r2SCAN+rVV10 predicts that Se₄Ta₃Te₂ (space group P3m1, No. 156) has a plasma energy ħω_p of 1.76 eV, a root-mean-square Fermi velocity of 2.67 ×10⁵ m/s, a λ × ρ0 of 45.9 ×10⁻¹⁶ Ω m², a minimum plasma frequency of 0.08 eV, a maximum plasma frequency of 2.15 eV and a ρ × λ (best axis) of 30.6 ×10⁻¹⁶ Ω m².

r2SCAN meta-GGA predicts that Al₄V₅Zn (space group P4/mmm, No. 123) has a plasma energy ħω_p of 2.69 eV, a root-mean-square Fermi velocity of 2.28 ×10⁵ m/s, a λ × ρ0 of 19.4 ×10⁻¹⁶ Ω m², a minimum plasma frequency of 2.66 eV, a maximum plasma frequency of 2.76 eV and a ρ × λ (best axis) of 19.2 ×10⁻¹⁶ Ω m².

r2SCAN meta-GGA gives Al₂Ga₅ (space group P4/mbm, No. 127) a plasma energy ħω_p of 9.04 eV, a root-mean-square Fermi velocity of 12.4 ×10⁵ m/s, a λ × ρ0 of 8.01 ×10⁻¹⁶ Ω m², a minimum plasma frequency of 8.94 eV, a maximum plasma frequency of 9.09 eV and a ρ × λ (best axis) of 7.90 ×10⁻¹⁶ Ω m².

r2SCAN+rVV10 gives CsInSe₃Y (space group P2₁/m, No. 11) a plasma energy ħω_p of 0.84 eV, a root-mean-square Fermi velocity of 2.35 ×10⁵ m/s, a λ × ρ0 of 174 ×10⁻¹⁶ Ω m², a minimum plasma frequency of 0.22 eV, a maximum plasma frequency of 1.40 eV and a ρ × λ (best axis) of 65.5 ×10⁻¹⁶ Ω m².

r2SCAN meta-GGA gives HfRu₂Si (space group P4/mmm, No. 123) a plasma energy ħω_p of 1.25 eV, a root-mean-square Fermi velocity of 3.88 ×10⁵ m/s, a λ × ρ0 of 141 ×10⁻¹⁶ Ω m², a minimum plasma frequency of 1.21 eV, a maximum plasma frequency of 1.27 eV and a ρ × λ (best axis) of 138 ×10⁻¹⁶ Ω m².

r2SCAN meta-GGA predicts that Ga₃N₃Ti₂V₄ (space group C2/c, No. 15) has a plasma energy ħω_p of 2.36 eV, a root-mean-square Fermi velocity of 2.75 ×10⁵ m/s, a λ × ρ0 of 25.5 ×10⁻¹⁶ Ω m², a minimum plasma frequency of 1.00 eV, a maximum plasma frequency of 2.84 eV and a ρ × λ (best axis) of 18.2 ×10⁻¹⁶ Ω m².

r2SCAN+rVV10 gives AuMnTe₄ (space group P2/m, No. 10) a plasma energy ħω_p of 3.02 eV, a root-mean-square Fermi velocity of 5.64 ×10⁵ m/s, a λ × ρ0 of 32.2 ×10⁻¹⁶ Ω m², a minimum plasma frequency of 2.71 eV, a maximum plasma frequency of 3.31 eV and a ρ × λ (best axis) of 27.0 ×10⁻¹⁶ Ω m².

r2SCAN meta-GGA predicts that Mg2Ga7Al2 (space group P-1) has a plasma energy ħω_p of 5.51 eV, a root-mean-square Fermi velocity of 7.93 ×10⁵ m/s, a λ × ρ0 of 14.0 ×10⁻¹⁶ Ω m², a minimum plasma frequency of 4.58 eV, a maximum plasma frequency of 6.53 eV and a ρ × λ (best axis) of 10.8 ×10⁻¹⁶ Ω m².

r2SCAN meta-GGA predicts that Ba4LaPt3O12 (space group C2/m) has a plasma energy ħω_p of 0.75 eV, a root-mean-square Fermi velocity of 0.96 ×10⁵ m/s, a λ × ρ0 of 93.4 ×10⁻¹⁶ Ω m², a minimum plasma frequency of 0.49 eV, a maximum plasma frequency of 1.04 eV and a ρ × λ (best axis) of 51.6 ×10⁻¹⁶ Ω m².

r2SCAN meta-GGA predicts that K2Ni12As7 (space group P-6) has a plasma energy ħω_p of 2.49 eV, a root-mean-square Fermi velocity of 2.28 ×10⁵ m/s, a λ × ρ0 of 20.8 ×10⁻¹⁶ Ω m², a minimum plasma frequency of 1.57 eV, a maximum plasma frequency of 3.70 eV and a ρ × λ (best axis) of 10.4 ×10⁻¹⁶ Ω m².

r2SCAN meta-GGA predicts that Cu₃GaTi (space group Cmcm, No. 63) has a plasma energy ħω_p of 3.89 eV, a root-mean-square Fermi velocity of 4.47 ×10⁵ m/s, a λ × ρ0 of 15.7 ×10⁻¹⁶ Ω m², a minimum plasma frequency of 3.16 eV, a maximum plasma frequency of 4.57 eV and a ρ × λ (best axis) of 12.0 ×10⁻¹⁶ Ω m².

r2SCAN meta-GGA predicts that Ir₄Si₃Sr (space group P4/mmm, No. 123) has a plasma energy ħω_p of 4.92 eV, a root-mean-square Fermi velocity of 6.68 ×10⁵ m/s, a λ × ρ0 of 14.3 ×10⁻¹⁶ Ω m², a minimum plasma frequency of 4.61 eV, a maximum plasma frequency of 5.08 eV and a ρ × λ (best axis) of 14.3 ×10⁻¹⁶ Ω m².

r2SCAN meta-GGA predicts that AuRu₂Zr₃ (space group P4/mmm, No. 123) has a plasma energy ħω_p of 4.36 eV, a root-mean-square Fermi velocity of 4.75 ×10⁵ m/s, a λ × ρ0 of 13.3 ×10⁻¹⁶ Ω m², a minimum plasma frequency of 3.35 eV, a maximum plasma frequency of 4.78 eV and a ρ × λ (best axis) of 11.5 ×10⁻¹⁶ Ω m².

r2SCAN+rVV10 gives AsRh₂Te₃Y₆ (space group C2/m, No. 12) a plasma energy ħω_p of 2.34 eV, a root-mean-square Fermi velocity of 3.13 ×10⁵ m/s, a λ × ρ0 of 29.6 ×10⁻¹⁶ Ω m², a minimum plasma frequency of 2.21 eV, a maximum plasma frequency of 2.57 eV and a ρ × λ (best axis) of 25.4 ×10⁻¹⁶ Ω m².

r2SCAN meta-GGA gives Pd₁₂PtSn₃ (space group P4/mmm, No. 123) a plasma energy ħω_p of 2.46 eV, a root-mean-square Fermi velocity of 2.97 ×10⁵ m/s, a λ × ρ0 of 28.5 ×10⁻¹⁶ Ω m², a minimum plasma frequency of 2.04 eV, a maximum plasma frequency of 2.64 eV and a ρ × λ (best axis) of 25.3 ×10⁻¹⁶ Ω m².

r2SCAN meta-GGA gives AlCu (space group P2₁2₁2₁, No. 19) a plasma energy ħω_p of 3.74 eV, a root-mean-square Fermi velocity of 5.43 ×10⁵ m/s, a λ × ρ0 of 21.0 ×10⁻¹⁶ Ω m², a minimum plasma frequency of 3.46 eV, a maximum plasma frequency of 3.91 eV and a ρ × λ (best axis) of 20.0 ×10⁻¹⁶ Ω m².